Ca₂CuPt₃ in No. 166 by r²SCAN -> density of electronic states g(E) within roughly 0.2 eV on either side of the Fermi level 0.518 states/eV per atom, Drude plasma energy ħω_p averaged over directions 4.452 eV, ab-plane unscreened plasma frequency 4.592 eV, Drude plasma energy ħω_p along the c axis 4.157 eV, orientationally averaged ρλ figure of merit 14.04 10⁻¹⁶ Ω m², resistivity–mean free path product in the basal plane 13.39 10⁻¹⁶ Ω m²
AlB₄Zn in No. 191 by GGA-PBEsol -> density of electronic states g(E) within roughly 0.2 eV on either side of the Fermi level 0.136 states/eV per atom